First-principles data

harmonic transition-state theory on RPBE//rev-vdW-DF2 gives the dissociation of adsorbed CH3CH(CH3)OH into adsorbed CH3CH(CH2)OH and H on C2H5-precovered Ru(0001) (4.9 C2H5 per nm²) (slab area 1.02 × 10⁻¹⁴ cm² per cell) (remark: the layer has a lower arrangement that the search missed; the search may have missed a lower arrangement of the layer; any barrier to entering the layer is left out; may be too fast, as any rise to the separated fragments isn't counted) a log10 of the reaction probability per collision from the gas (300 °C, if the layer doesn't block it) of -21.7.